Computed values

Crystal	Symmetry	Case	Functional	Remark	Result	experiment
KPH	P1, No. 1	+3% uniaxial strain along [100], other dimensions held	HSE06 hybrid DFT	doubtful	hole mass (harmonic mean over directions) 2.103 m_e	-
trigonal Se	P3121	+3% shear strain between [11-20] and [0001]	SCAN+rVV10	doubtful: it relaxed to a cell whose proportions differ from the given one's by over 8%	hole mass (harmonic mean over directions) 0.339 m_e; median energy of the optical transitions 3.406 eV; energy relative to the unstrained cell 1.737 meV/atom; shear stress 0.674 GPa	unstrained Se (trigonal, P3121): hole mass 1.4 m_e (density-of-states)